{"formula": "Cs₃RbRa₄Bi₄Te₄O₂₄", "sg": "P4̄2m", "xc": "r2SCAN", "calculated bandgap energy [eV]": 1.73}
{"formula": "Mg₂S₂Br₃", "sg": "P1̄", "xc": "HSE06", "calculated bandgap energy [eV]": 3.10}